Computed values

crystal	system	method	remark	result
Ga vacancy with added H near the interface of amorphous HfO2 on amorphous InGa3Zn2O8	3.0 Å into the amorphous InGa3Zn2O8 from interface 1	DFT-r2SCAN	one site in one model; a metastable level in HSE06; the glass itself may hold the carrier; includes a wider rearrangement of the stack; the same calculation in HSE06 missed its lab check	transition level above valence band of amorphous InGa3Zn2O8 (0/-1) 1.52 eV; transition level above valence band of amorphous InGa3Zn2O8 (-1/-2) 0.50 eV
O-deficient site (V_O) with 2 H added, close to the a-Al2O3/a-InGa3Zn2O8 interface	0.7 Å into the amorphous Al2O3 from interface 1	DFT-HSE06	one site in one model; a metastable level; includes a wider rearrangement of the stack; this method missed its lab check	transition level above valence band of amorphous InGa3Zn2O8 (+1/0) 1.50 eV